PBE0-D3(BJ)//ωB97X-D3(BJ) gives the gas-phase dissociation LaCl3(NMe3) → LaCl2(NMe3) + Cl (remark: not checked against measurements) a bond dissociation energy at 0 K of 5.58 eV.

LAK on r2SCAN geometries predicts that an In atom (bonded to 5 O; 3.55 Å from the defect) at interstitial H (charge -1; as H on metal; nearest metals In at 1.9 Å, In at 2.8 Å, In at 2.8 Å, In at 3.1 Å and In at 3.5 Å) in amorphous In2O3 (remark: such values missed their lab check, which had only other elements; a learned potential made the glass; usually not the lowest form at this charge) has a quadrupole coupling C_Q of ¹¹⁵In of 203 MHz.

rev-vdW-DF2//r2SCAN+rVV10 gives the removal of one surface atom as CO(g) on diamond(111), with one H on each top C atom, after adsorbing 1.1 O per nm² (0.88 nm² cell) (remark: not checked against measurements; an upper bound) a removal energy (at the easiest site found, with any ligands taken from the surface) of 4.94 eV.

optB88-vdW on rev-vdW-DF2 geometries gives an ordered monolayer of the phosphonic acid C8H19O3P (R-PO(OH)2 → RPO3* + H2, R = octyl) on bare Ir(111) (5.24 molecules per nm², 1 per cell) (remark: not checked against measurements; noisy by about 0.05 eV) a work function of the uncoated surface of 5.77 eV.

r2SCAN-D4/SMD//B3LYP-D4 gives the cleavage of the Ge–Ge bond in the Ge cluster model Ge(GeH3)(OH)2-GeH3 by aqueous HF2⁻ (3 further explicit waters, etchant at 1 mol/L, associative path) (remark: this method missed its lab check; the change with temperature is unreliable; ωB97M-V's barriers for Ge and SiGe are far above those from measured etch rates) a log10 of the Eyring rate per bond in s⁻¹ (80 °C, 1 mol/L of etchant) of -3.9.

RPBE//r2SCAN+rVV10 predicts that the reaction GeH3SiH3(g) → GeH2SiH3* + H* (dissociative adsorption) at neighbouring atoms of two dimers in one row (bare Ge and bare Ge) on clean Ge(001)-2x1 (2.56 nm² cell) (remark: r2SCAN+rVV10 missed its lab check on barriers) has an activation barrier (from the adsorbed state) of 0.53 eV, a transition-state energy (relative to the separated reactants) of 0.72 eV, a reverse barrier of 1.39 eV and an overall barrier (largest rise from any state to a later one) of 0.72 eV.

binary-encounter-Bethe (BEB) theory on G0W0 levels//ωB97X-D3(BJ) predicts that gaseous RuOBr (name: bromooxoruthenium) (remark: not checked against measurements; a ground state's spin is unsure) has a total electron-impact ionization cross section at 70 eV of 11.4 Å², a total electron-impact ionization cross section at 100 eV of 11.1 Å², a total electron-impact ionization cross section at 200 eV of 8.94 Å², a total electron-impact ionization cross section at 500 eV of 5.33 Å² and a total electron-impact ionization cross section at 1000 eV of 3.25 Å².

TASK on r2SCAN+rVV10 geometries gives a shorted capacitor of polar (Pca21) ZrO2 (001) on Ti-ended TiN(111) and under Mo(110) (8 cation planes thick, rock-salt TiN and bcc Mo strained to fit the film, abrupt single-domain model, polarization counted from cubic fluorite, polarized away from the top interface) (remark: not checked against measurements; a band edge is near the Fermi level in r2SCAN+rVV10, so carriers may spill into the film) an out-of-plane electric field in the film (negative if it opposes the polarization) of -7.7 MV/cm.

HSE gives oxygen vacancy near the HfO2/Ge(001) interface (0.4 Å into the amorphous HfO2 from interface 1, the upper (001) face of Ge against HfO2, at a site bonded to 2 Ge + 1 Hf) (remark: one site in one model) a net spin moment (charge state 0) of 0.00 μB and a shortest distance across the vacancy, Ge-Ge (charge state 0) of 2.56 Å.

r²SCAN predicts that a Ga atom (bonded to 4 O; 3.56 Å from the defect) at an O vacancy (charge +2; the missing O was bonded to 2 Ga and 1 Zn; nearest metals Zn at 2.2 Å, Ga at 2.7 Å, Ga at 3.3 Å, Ga at 3.5 Å and Zn at 3.5 Å) in amorphous GaZnO_x (Ga/Zn = 2/1) (remark: not checked against measurements; a learned potential made the glass; without the cell's charged background, about 0.2 eV higher per unit of positive charge; with the core hole its sign may differ) has an initial-state Ga 1s binding-energy shift (relative to its element's mean in the defect-free film) of 0.54 eV and an initial-state Ga 1s binding-energy shift (relative to the same atom without the defect) of 0.17 eV.

HISS predicts that the Au_Si–Cr_i center in Si-I (net spin 2 μB at charge +1 and 3 μB at charge 0) (remark: may be a broken-symmetry spin state; such barriers missed their lab check, and real ones can be far lower) has a Marcus capture barrier (electron capture at charge +1) of 2.48 eV and a Marcus capture barrier (hole capture at charge 0) of 0.20 eV.

DD-PBE0 on HSE06 geometries predicts that a Pt_Zr center in monoclinic ZrO2 (charge -3, spin 1/2, about C1 symmetry, nucleus: O with 3 Zr at 2.10 to 2.19 Å and 1 Pt at 2.33 Å, 2.33 Å from the atom with the most spin) (remark: this charge is never the stable one) has an isotropic ¹⁷O hyperfine coupling a of -84.5 MHz, an axial ¹⁷O hyperfine coupling b (A∥ = a + 2b) of -23.8 MHz, a quadrupole coupling eQVzz/h of ¹⁷O of -1.68 MHz and a net spin on the atom (in its Voronoi cell) of 0.149 electrons.

r²SCAN predicts that a vanadium atom occupying a Ru lattice site in cubic AlRu (space group Pm-3m) has a Bader charge of V of 0.81 e, a magnetic moment of V of 0 μB, a relaxation volume of 2.8 Å³, a shortest V-Ru distance of 2.52 Å and a shortest V-Al distance of 2.63 Å.

ωB97M-V//ωB97X-D3(BJ) gives gaseous V(NtBu)H2 (name: (tert-butylimido)dihydridovanadium) (remark: not checked against measurements) an adiabatic ionization energy (the cation is rearranged) of 5.94 eV.

r2SCAN+rVV10 gives monoclinic (P21/c) ZrO2 with V on 6.25% of cation sites and N on 3.12% of anion sites (stress-free, one quasi-random Zr30V2O62N2 cell) a mean Bader charge of V of 2.16 e, a mean Bader charge of Zr of 2.68 e, a mean Bader charge of O of -1.33 e and a mean Bader charge of N of -1.12 e.

RPBE//r2SCAN+rVV10 gives the reaction O-H* + O-AlEt2* → (O)2AlEt* + C2H6 (later ligand exchange; following O-H* + AlEt3 → O-AlEt2* + C2H6; the grafted Al is bonded to one O and one OH of the surface) on amorphous Ta2O5 with 4.7 OH per nm² (1.27 nm² cell) (remark: not checked against measurements; one patch of a glass that a learned potential made) a reaction energy (to the separated products) of -0.82 eV, a reaction energy (to the separated products, at the best site found) of -1.25 eV, a reaction energy (to the adsorbed products, before desorption) of -0.73 eV and a desorption energy of the gaseous product of -0.09 eV.